{"formula": "gas-phase reaction SnH(NMe2)3 → Sn(NMe2)3 + H", "xc": "ωB97M(2)//PBE0-D3(BJ)", "bond dissociation enthalpy at 298 K [kJ mol⁻¹]": 286.5}
{"formula": "gas-phase reaction CaCp2 → CaCp + Cp", "xc": "PBE0-D3(BJ)", "remark": "not checked against measurements", "bond dissociation enthalpy at 298 K [kJ mol⁻¹]": 383.0, "entropy of reaction at 298 K and 1 bar [J/(mol K)]": 183}
{"formula": "the gas-phase reaction W(PF3)5 → W(PF3)4 + PF3", "xc": "ωB97M-V//PBE0-D3(BJ)", "remark": "this method missed its lab check", "bond dissociation enthalpy at 298 K [kJ mol⁻¹]": 187.3, "Gibbs free energy of reaction at 298 K and 1 bar [kJ mol⁻¹]": 141, "Gibbs free energy of reaction at 500 K and 1 bar [kJ mol⁻¹]": 107, "Gibbs free energy of reaction at 700 K and 1 bar [kJ mol⁻¹]": 74}
{"formula": "gas-phase reaction Ti(C5Me5)(NH2)3 → Ti(C5Me5)(NH2)2 + NH2", "xc": "ωB97M-V//PBE0-D3(BJ)", "remark": "not checked against measurements", "bond dissociation enthalpy at 298 K [kJ mol⁻¹]": 309.8, "Gibbs free energy of reaction at 298 K and 1 bar [kJ mol⁻¹]": 259, "Gibbs free energy of reaction at 500 K and 1 bar [kJ mol⁻¹]": 225, "Gibbs free energy of reaction at 700 K and 1 bar [kJ mol⁻¹]": 192}